Crystal  Space group  Functional  Energy of formation [eV/atom]  observed
Sm2Mg5Ni2Cd  C2/m  DFT-PBEsol  -0.2  -
SiH2F2·H2O  P21  r²SCAN+D4  -1.4  -
Ru2Se3Br  R-3  DFT-r2SCAN  -0.4  -
SrMnRuP2  P4/mmm  DFT-r2SCAN  -1.0  -
BaPt3ZnAl4  Cmcm  r²SCAN+rVV10  -0.9  -
tetragonal NpScF8  P422, No. 89  DFT-r2SCAN  -3.8  -
Ca4VO5  R-3m  r²SCAN+U  -3.0  -
NiMn2GeO6  R3  r²SCAN+rVV10  -1.9  -
rhombohedral magnesium nitride chloride  R-3m, No. 166  DFT-HSE06  -1.2  -
hexagonal AlCu3U2  P6_3/mmc, No. 194  DFT-r2SCAN  -0.1  -
antifluorite Rb2S  Fm-3m  DFT-HSE06  -1.1  formation enthalpy -365 kJ/mol (298 K)
orthorhombic TiCa2O4  Pnma, No. 62  r²SCANh  -3.4  -